Simulation summary

crystal  case  method  remark  Al 2p3/2 core-level shift with respect to the substrate line [eV]  Al 2p3/2 CLS in the initial-state approximation, relative to the substrate peak [eV]  final-state component of the Al 2p3/2 CLS (referenced to the substrate line) [eV]
a-Al2O3 (7.2 OH/nm²)  surface Al atom (bonded to 5 O, and to O of the adsorbate; 1.8 Å below the adsorbate-free surface's top heavy atom) beside intact adsorbed Ti(OMe)4, surface coverage 0.90 nm⁻²  r2SCAN ΔSCF on r2SCAN+rVV10 geometries  its lab check passed, but had no case like this; one small patch, and a learned potential made the glass; the surface is metastable, as it has a lower form  0.77  0.72  0.05
clean RuAl(110)  surface Al atom (bonded to 6 Ru and 2 Al, and to O of the adsorbate; 0.1 Å above the adsorbate-free surface's top heavy atom) beside intact adsorbed acetic acid, surface coverage 1.00 nm⁻²  r2SCAN ΔSCF on r2SCAN+rVV10 geometries  its lab check passed, but had no case like this  0.68  0.75  -0.07